Formula  Case  Theory  Remark  Result
Mo(NH₃)Cl(ad) → Mo(NH₂)Cl(ad) + H(ad) on β-Mo₂N(001) (Mo/N-terminated)  -  rev-vdW-DF2  this method puts whole depositions too far uphill; the program warned about an electronic state  ΔE of reaction with adsorbates at infinite separation -1.02 eV
SiGe (space group F-43m) doped with 7.3×10²⁰ cm⁻³ Tl occupying 3.12% of the Ge sublattice  ordered alloy, neutral dopants in a periodic supercell, undoped r2SCAN lattice parameters, without SOC  LAK on r2SCAN geometries  not checked against measurements  Fermi energy below the valence band edge for jellium doping of the pure host to the same hole density 0.289 eV
monoclinic (P21/c) Hf0.5Zr0.5O2 with W on 6.25% of the cation sites and compensating vacancies on 3.12% of the cation sites  stress-free, one quasi-random Zr15Hf14W2O64 cell  HSE06  -  mean static relative permittivity at constant strain 19.4; minimum principal static dielectric constant (clamped, constant strain) 16.0; intermediate principal static dielectric constant (strain-clamped) 20.2; ε_max^S (static, largest principal value) 21.8
reaction Ti(CH₃)Cl₃(g) + SiH₄(g) → Ti(SiH₃)Cl₃(g) + CH₄(g)  -  PBE0-D3(BJ)//ωB97X-D3(BJ)  not checked against measurements  ΔH_rxn at 298 K -5.8 kJ mol⁻¹
H/Si(110)  reaction H* + H* → H2(g) (recombinative desorption) at two bonded surface atoms (Ge-H and Ge-H), slab model with a 1.25 nm² lateral cell  transition-state theory on HSE06-D3(BJ)//r2SCAN+rVV10 with a CCSD(T) cluster correction  r2SCAN+rVV10 missed its lab check on barriers; a higher saddle may lie on the way; other bonds change too; the surface rearranged as it relaxed  log₁₀ of the first-order rate constant for barrier crossing at 400 °C, in s⁻¹ -5.9; log₁₀ of the first-order rate constant for barrier crossing at 600 °C, in s⁻¹ -1.4; log₁₀ of the first-order rate constant for barrier crossing at 800 °C, in s⁻¹ 1.5; log₁₀ of the first-order rate constant for barrier crossing at 1000 °C, in s⁻¹ 3.4
amorphous Al₂O₃ with 7.2 OH per 100 Å² of surface  reaction PhCOOH → C7H5O2* + H* (by O-H scission; PhCOOH = benzoic acid), 1.11 nm² of surface per supercell  r2SCAN+rVV10  not checked against measurements; one patch of a glass that a learned potential made; other bonds change too; the slab has a lower form  annealed-surface reaction energy, separated reactants to adsorbed products -1.73 eV
hydrogenated amorphous silicon carbonitride (a-SiCN:H, 39 at.% H, Si₃₆N₂₂C₂₈H₅₄ cell)  reaction Si-N + H2 → Si-H + H-N of one molecule with one Si-N bond, at one 1.75 Å bond picked for a low transition state, with the attacked Si bonded to 2 N and 2 C, and the leaving N to 1 H and 2 Si at angles of 108° and 115° to the bond, with the molecule beside it, before it reacts  r2SCAN+rVV10  the glass is a bond-switching model  Si(attacked)–N(leaving) distance 1.75 angstrom; Si–H distance (attacked atom to the molecule's attacking atom) 4.86 angstrom; distance between the molecule's attacking and transferred hydrogen atoms 0.75 angstrom; distance d(N–H) between the leaving and transferred atoms 3.17 angstrom
isolated Cu⁰–Ba⁰ atom pair  lowest electronic state found, head-on collision, vs. center-of-mass energy  scalar-relativistic ωB97M-V  not checked against measurements  classical turning point at 1 eV 2.078 angstrom; classical turning point at 3 eV 1.900 angstrom; classical turning point at 10 eV 1.633 angstrom; classical turning point at 30 eV 1.377 angstrom; classical turning point at 100 eV 1.101 angstrom; classical turning point at 300 eV 0.874 angstrom